Simulation summary

Cu2ZnSiTeS3 [Cm]
functional: the study of doping limits (r2SCAN, against HSE06's band edges)
n-type doping limit (E_CBM − EF): 1.20 eV
p-type pinning energy relative to the VBM: 0.05 eV
max(n-type doping limit below CBM, p-type doping limit above VBM): 1.20 eV

La10Bi8O27 [P1]
functional: the study of doping limits (r2SCAN, against HSE06's band edges)
n-type doping limit (E_CBM − EF): 0.83 eV
p-type pinning energy relative to the VBM: 1.10 eV